First-principles data

Calculations on a Zr-for-C substitution (Zr$_{C}$) in 4H-SiC (4H polytype, quasi-cubic (k) C site, charge +1, 1 unpaired electron, Zr relaxed off the site, no free-carrier scattering, 1e20 defects/cm³) with HSE06 (partly with r2SCAN force constants) + T-matrix and Boltzmann transport (remark: the same calculation in r2SCAN missed its lab check on dopants that give free carriers; the defect's scattering is probably a little low; leaves out scattering by the defect's spin or reorientation; from a small supercell, whose images affect the defect strongly) yield a phonon thermal conductivity normal to the c-axis at 300 K of 143 W/(m K) and a c-axis lattice thermal conductivity κ$_L$ at 300 K of 135 W/(m K).